First-principles data

| compound | system | theory | result |
|---|---|---|---|
| pair of neutral Ar and Xe atoms in vacuum | most stable electronic state found | scalar-relativistic r²SCAN | E(next) − E(lowest) for the electron configurations found at R = 0.35 Å 0.65 eV; E(next) − E(lowest) for the electron configurations found at R = 0.45 Å 0.66 eV; E(next) − E(lowest) for the electron configurations found at R = 0.5 Å 0.45 eV; E(next) − E(lowest) for the electron configurations found at R = 0.8 Å 0.02 eV; E(next) − E(lowest) for the electron configurations found at R = 0.9 Å 0.79 eV; E(next) − E(lowest) for the electron configurations found at R = 1 Å 0.69 eV |
| pair of neutral C and O atoms in vacuum | most stable electronic state found | scalar-relativistic r²SCAN | E(next) − E(lowest) for the electron configurations found at R = 0.05 Å 0.33 eV; E(next) − E(lowest) for the electron configurations found at R = 0.07 Å 0.80 eV; E(next) − E(lowest) for the electron configurations found at R = 0.125 Å 0.89 eV; E(next) − E(lowest) for the electron configurations found at R = 0.15 Å 0.56 eV; E(next) − E(lowest) for the electron configurations found at R = 0.2 Å 0.13 eV; E(next) − E(lowest) for the electron configurations found at R = 0.25 Å 0.10 eV |
| pair of neutral Li and Au atoms in vacuum | most stable electronic state found | scalar-relativistic r²SCAN | E(next) − E(lowest) for the electron configurations found at R = 0.9 Å 0.92 eV |
| pair of neutral Cd and Re atoms in vacuum | most stable electronic state found | scalar-relativistic r²SCAN | E(next) − E(lowest) for the electron configurations found at R = 0.4 Å 0.52 eV; E(next) − E(lowest) for the electron configurations found at R = 0.45 Å 0.35 eV; E(next) − E(lowest) for the electron configurations found at R = 0.5 Å 0.57 eV; E(next) − E(lowest) for the electron configurations found at R = 0.6 Å 0.32 eV; E(next) − E(lowest) for the electron configurations found at R = 0.7 Å 0.03 eV; E(next) − E(lowest) for the electron configurations found at R = 0.8 Å 0.23 eV |
| an isolated pair of neutral Rb and Nb atoms | lowest electronic state found | scalar-relativistic r²SCAN | E(next) − E(lowest) for the electron configurations found at R = 0.3 Å 0.59 eV; E(next) − E(lowest) for the electron configurations found at R = 0.5 Å 0.58 eV; E(next) − E(lowest) for the electron configurations found at R = 0.6 Å 0.84 eV; E(next) − E(lowest) for the electron configurations found at R = 0.7 Å 0.73 eV; E(next) − E(lowest) for the electron configurations found at R = 0.8 Å 0.14 eV; E(next) − E(lowest) for the electron configurations found at R = 0.9 Å 0.16 eV |
| pair of neutral Li and Y atoms in vacuum | most stable electronic state found | scalar-relativistic r²SCAN | E(next) − E(lowest) for the electron configurations found at R = 2.4 Å 0.42 eV |
| an isolated pair of neutral Li and Ag atoms | lowest electronic state found | scalar-relativistic r²SCAN | E(next) − E(lowest) for the electron configurations found at R = 0.35 Å 0.67 eV; E(next) − E(lowest) for the electron configurations found at R = 0.4 Å 0.66 eV; E(next) − E(lowest) for the electron configurations found at R = 0.45 Å 0.61 eV; E(next) − E(lowest) for the electron configurations found at R = 0.5 Å 0.55 eV; E(next) − E(lowest) for the electron configurations found at R = 0.6 Å 0.45 eV; E(next) − E(lowest) for the electron configurations found at R = 0.7 Å 0.40 eV |
| pair of neutral F and Fe atoms in vacuum | most stable electronic state found | scalar-relativistic r²SCAN | E(next) − E(lowest) for the electron configurations found at R = 1.3 Å 0.93 eV; E(next) − E(lowest) for the electron configurations found at R = 1.4 Å 0.44 eV; E(next) − E(lowest) for the electron configurations found at R = 1.5 Å 0.10 eV |
| pair of neutral Mn and Ba atoms in vacuum | most stable electronic state found | scalar-relativistic r²SCAN | E(next) − E(lowest) for the electron configurations found at R = 0.4 Å 0.63 eV; E(next) − E(lowest) for the electron configurations found at R = 0.5 Å 0.95 eV; E(next) − E(lowest) for the electron configurations found at R = 0.6 Å 0.65 eV; E(next) − E(lowest) for the electron configurations found at R = 1.2 Å 0.55 eV; E(next) − E(lowest) for the electron configurations found at R = 1.3 Å 0.93 eV; E(next) − E(lowest) for the electron configurations found at R = 1.6 Å 0.43 eV |
| pair of neutral V and Ir atoms in vacuum | most stable electronic state found | scalar-relativistic r²SCAN | E(next) − E(lowest) for the electron configurations found at R = 1.8 Å 0.03 eV |
| pair of neutral Te and Lu atoms in vacuum | most stable electronic state found | scalar-relativistic r²SCAN | E(next) − E(lowest) for the electron configurations found at R = 0.4 Å 0.56 eV; E(next) − E(lowest) for the electron configurations found at R = 0.6 Å 0.61 eV; E(next) − E(lowest) for the electron configurations found at R = 0.7 Å 0.28 eV; E(next) − E(lowest) for the electron configurations found at R = 0.8 Å 0.91 eV; E(next) − E(lowest) for the electron configurations found at R = 1 Å 0.03 eV; E(next) − E(lowest) for the electron configurations found at R = 1.2 Å 0.88 eV |
| an isolated pair of neutral Zr and Au atoms | lowest electronic state found | scalar-relativistic r²SCAN | E(next) − E(lowest) for the electron configurations found at R = 1.1 Å 0.04 eV; E(next) − E(lowest) for the electron configurations found at R = 1.2 Å 0.16 eV; E(next) − E(lowest) for the electron configurations found at R = 1.3 Å 0.23 eV; E(next) − E(lowest) for the electron configurations found at R = 1.4 Å 0.03 eV; E(next) − E(lowest) for the electron configurations found at R = 1.5 Å 0.02 eV; E(next) − E(lowest) for the electron configurations found at R = 1.6 Å 0.02 eV |
| pair of neutral In and Cs atoms in vacuum | most stable electronic state found | scalar-relativistic r²SCAN | E(next) − E(lowest) for the electron configurations found at R = 0.35 Å 0.77 eV; E(next) − E(lowest) for the electron configurations found at R = 0.45 Å 1 eV; E(next) − E(lowest) for the electron configurations found at R = 0.6 Å 0.31 eV; E(next) − E(lowest) for the electron configurations found at R = 0.7 Å 0.02 eV; E(next) − E(lowest) for the electron configurations found at R = 0.8 Å 0.04 eV; E(next) − E(lowest) for the electron configurations found at R = 0.9 Å 0.03 eV |
| an isolated pair of neutral Sc and Ba atoms | lowest electronic state found | scalar-relativistic r²SCAN | E(next) − E(lowest) for the electron configurations found at R = 0.25 Å 0.49 eV; E(next) − E(lowest) for the electron configurations found at R = 0.3 Å 0.91 eV; E(next) − E(lowest) for the electron configurations found at R = 0.4 Å 0.96 eV; E(next) − E(lowest) for the electron configurations found at R = 0.45 Å 0.29 eV; E(next) − E(lowest) for the electron configurations found at R = 1 Å 0.47 eV; E(next) − E(lowest) for the electron configurations found at R = 1.1 Å 0.52 eV |
| pair of neutral Mo and I atoms in vacuum | most stable electronic state found | scalar-relativistic r²SCAN | E(next) − E(lowest) for the electron configurations found at R = 0.4 Å 0.15 eV; E(next) − E(lowest) for the electron configurations found at R = 0.5 Å 0.20 eV; E(next) − E(lowest) for the electron configurations found at R = 0.6 Å 0.73 eV; E(next) − E(lowest) for the electron configurations found at R = 0.8 Å 0.59 eV; E(next) − E(lowest) for the electron configurations found at R = 1.2 Å 0.17 eV; E(next) − E(lowest) for the electron configurations found at R = 1.3 Å 0.25 eV |
| pair of neutral Y and Sb atoms in vacuum | most stable electronic state found | scalar-relativistic r²SCAN | E(next) − E(lowest) for the electron configurations found at R = 2.4 Å 0.64 eV |
| pair of neutral Ar and Nb atoms in vacuum | most stable electronic state found | scalar-relativistic r²SCAN | E(next) − E(lowest) for the electron configurations found at R = 0.25 Å 0.23 eV; E(next) − E(lowest) for the electron configurations found at R = 0.3 Å 0.26 eV; E(next) − E(lowest) for the electron configurations found at R = 0.35 Å 0.88 eV; E(next) − E(lowest) for the electron configurations found at R = 0.4 Å 0.30 eV; E(next) − E(lowest) for the electron configurations found at R = 0.45 Å 0.30 eV; E(next) − E(lowest) for the electron configurations found at R = 0.5 Å 0.12 eV |
| pair of neutral Na and Mg atoms in vacuum | most stable electronic state found | scalar-relativistic r²SCAN | E(next) − E(lowest) for the electron configurations found at R = 1.6 Å 0.10 eV; E(next) − E(lowest) for the electron configurations found at R = 1.8 Å 0.03 eV; E(next) − E(lowest) for the electron configurations found at R = 2 Å 0.18 eV; E(next) − E(lowest) for the electron configurations found at R = 2.2 Å 0.36 eV; E(next) − E(lowest) for the electron configurations found at R = 2.4 Å 0.52 eV; E(next) − E(lowest) for the electron configurations found at R = 2.6 Å 0.68 eV |
| an isolated pair of neutral Mg and Ga atoms | lowest electronic state found | scalar-relativistic r²SCAN | E(next) − E(lowest) for the electron configurations found at R = 1.6 Å 0.81 eV; E(next) − E(lowest) for the electron configurations found at R = 1.8 Å 0.32 eV; E(next) − E(lowest) for the electron configurations found at R = 2 Å 0.13 eV; E(next) − E(lowest) for the electron configurations found at R = 2.2 Å 0.53 eV; E(next) − E(lowest) for the electron configurations found at R = 2.4 Å 0.86 eV; E(next) − E(lowest) for the electron configurations found at R = 2.6 Å 0.60 eV |
| pair of neutral Tc and Ru atoms in vacuum | most stable electronic state found | scalar-relativistic r²SCAN | E(next) − E(lowest) for the electron configurations found at R = 0.35 Å 0.69 eV; E(next) − E(lowest) for the electron configurations found at R = 0.4 Å 0.34 eV; E(next) − E(lowest) for the electron configurations found at R = 0.45 Å 0.26 eV; E(next) − E(lowest) for the electron configurations found at R = 0.5 Å 0.41 eV; E(next) − E(lowest) for the electron configurations found at R = 0.6 Å 0.12 eV; E(next) − E(lowest) for the electron configurations found at R = 0.7 Å 0.10 eV |
| pair of neutral Mn and Co atoms in vacuum | most stable electronic state found | scalar-relativistic r²SCAN | E(next) − E(lowest) for the electron configurations found at R = 0.25 Å 0.13 eV; E(next) − E(lowest) for the electron configurations found at R = 0.3 Å 0.17 eV; E(next) − E(lowest) for the electron configurations found at R = 0.35 Å 0.68 eV; E(next) − E(lowest) for the electron configurations found at R = 0.45 Å 1 eV; E(next) − E(lowest) for the electron configurations found at R = 0.5 Å 0.11 eV; E(next) − E(lowest) for the electron configurations found at R = 0.6 Å 0.02 eV |
| pair of neutral Al and Ba atoms in vacuum | most stable electronic state found | scalar-relativistic r²SCAN | E(next) − E(lowest) for the electron configurations found at R = 0.25 Å 0.13 eV; E(next) − E(lowest) for the electron configurations found at R = 0.3 Å 0.46 eV; E(next) − E(lowest) for the electron configurations found at R = 0.35 Å 0.38 eV; E(next) − E(lowest) for the electron configurations found at R = 0.4 Å 0.63 eV; E(next) − E(lowest) for the electron configurations found at R = 0.5 Å 0.38 eV; E(next) − E(lowest) for the electron configurations found at R = 0.7 Å 0.20 eV |
| pair of neutral S and Ni atoms in vacuum | most stable electronic state found | scalar-relativistic r²SCAN | E(next) − E(lowest) for the electron configurations found at R = 0.2 Å 0.62 eV; E(next) − E(lowest) for the electron configurations found at R = 0.8 Å 0.71 eV; E(next) − E(lowest) for the electron configurations found at R = 0.9 Å 0.14 eV; E(next) − E(lowest) for the electron configurations found at R = 1 Å 0.52 eV; E(next) − E(lowest) for the electron configurations found at R = 1.1 Å 0.27 eV; E(next) − E(lowest) for the electron configurations found at R = 1.2 Å 0.80 eV |
| pair of neutral Ag and Cd atoms in vacuum | most stable electronic state found | scalar-relativistic r²SCAN | E(next) − E(lowest) for the electron configurations found at R = 0.35 Å 0.82 eV; E(next) − E(lowest) for the electron configurations found at R = 0.4 Å 0.35 eV; E(next) − E(lowest) for the electron configurations found at R = 0.45 Å 0.01 eV; E(next) − E(lowest) for the electron configurations found at R = 0.5 Å 0.72 eV; E(next) − E(lowest) for the electron configurations found at R = 1 Å 0.88 eV; E(next) − E(lowest) for the electron configurations found at R = 1.2 Å 0.01 eV |